Relaxed structures from a DFT study of Sb on Al's site in GaAl7N8 (Cm)

They can include metastable forms and reference structures, such as a clean host or a free molecule. Learned potentials proposed many of the starting structures, and made any amorphous part.

A periodic cell (Al27Ga4N32Sb, charge -3, atomic moments summing to 0.5 μB), relaxed in r2SCAN with forces of up to 0.28 eV/Å left:
64
Lattice="-5.0094 -6.2314 -5.3961 5.0094 -6.2314 5.3961 -5.0098 -6.2314 5.3975" pbc="T T T"
Al -5.047 -7.83 -2.676
Al -2.457 -3.182 -1.869
N -4.354 -9.38 -1.845
Al -2.486 -9.342 -1.753
N -4.423 -6.279 -1.756
Al -2.507 -6.268 -1.767
Al -4.908 -12.456 0.03
Ga -4.995 -9.412 0.039
Al 0.012 -9.38 0.024
N -1.91 -9.29 -0.001
Al -5.053 -6.288 0.049
N -1.959 -6.265 0.042
Ga -0.014 -6.244 0.014
N -1.91 -3.152 -0.047
Al -0.014 -3.119 0.006
Ga -0.034 -0.068 -0.011
Sb -7.262 -10.456 0.609
Al -2.502 -7.82 0.94
Al -2.498 -4.689 0.883
N 0.585 -4.629 0.94
N 0.644 -1.614 0.933
N -4.119 -11.048 0.994
Al -2.193 -10.973 0.972
N -0.085 -10.955 0.975
N -4.366 -7.78 0.969
N 0.599 -7.816 0.954
N -1.882 -13.995 2.432
N -6.902 -14.031 2.724
Al -5.003 -14.034 2.702
Al -4.859 -10.982 2.72
Al -4.995 -7.817 2.712
N -1.889 -7.831 2.729
Al 0 -7.825 2.721
N -1.895 -4.676 2.67
Al -0.009 -4.675 2.72
Al -0.085 -10.962 2.783
N -6.754 -11.012 2.886
N -1.949 -10.974 2.912
Al -2.524 -15.494 3.452
Al 2.492 -6.232 3.55
N -4.434 -15.595 3.574
N -4.326 -12.559 3.627
N -4.401 -9.354 3.627
N 0.639 -9.39 3.562
N -4.359 -6.25 3.564
Al -2.461 -6.235 3.623
N 0.599 -6.244 3.572
Al -2.512 -9.382 3.655
Al -2.409 -12.681 3.755
N -1.806 -14.57 4.816
N 3.034 -6.321 5.274
Ga -0.014 -9.383 5.403
N -1.952 -9.307 5.444
N -1.783 -6.386 5.358
N -1.895 -12.239 5.56
Al 2.476 -7.811 6.165
Al -2.517 -13.869 6.303
N 0.632 -10.96 6.329
Al -2.484 -7.765 6.332
N 0.609 -7.812 6.31
Al -2.533 -10.793 6.375
N -1.883 -14.02 8.091
N -1.887 -10.882 8.14
Al 0.011 -10.925 8.106
